Simulation summary

Task: estimate the GGA-PBEsol result for P at the (221)[1-10] Σ9 STGB of fcc Rh (number of solute atoms per unit GB area = 1.15 nm⁻²) (remark: the same calculation in r2SCAN missed its lab check).
Answer: min. E<sub>seg</sub>, E(most stable segregation site) − E(most stable site in bulk Rh) -1.65 eV